Simulation summary

formula & space group & case & method & electron work function [eV] \\
\hline
(10-10) hexagonal Ti$_{5}$CuSb$_{3}$ surface & P6$_{3}$/mcm, hexagonal & - & DFT (r2SCAN) & 4.33 \\
(100) C54 TiGe$_{2}$ surface & - & - & DFT (r2SCAN) & 4.61 \\
(010) orthorhombic ZrGeSi surface & Cmcm, orthorhombic & - & DFT (r2SCAN) & 4.19 \\
(100) cubic TaGe surface & P2$_{1}$3, cubic & - & DFT (r2SCAN) & 4.22 \\
(001) monoclinic Mg$_{7}$Pd$_{2}$Ga$_{2}$ surface & C2/m, monoclinic & - & DFT (r2SCAN) & 3.59 \\
BiGa2Te3 & Immm & (010) surface & RPBE & 4.48 \\
(105) orthorhombic La$_{5}$As$_{4}$Se surface & Immm, orthorhombic & - & r2SCAN+rVV10 & 3.09 \\
RbNi2Al9 & P6/mmm & (11-20) surface, no spin & DFT (r2SCAN) & 3.98 \\
(013) orthorhombic ZrVW surface & Imma, orthorhombic & - & DFT (r2SCAN) & 3.80 \\
(001) triclinic MnGa$_{2}$ surface & P-1, triclinic & - & DFT (r2SCAN) & 4.19 \\
(31-2) monoclinic Mn$_{4}$Fe$_{3}$Al surface & C2/m, monoclinic & - & DFT (r2SCAN) & 4.53 \\
NbZn5 & Cmmm & (130) surface & DFT (r2SCAN) & 4.34 \\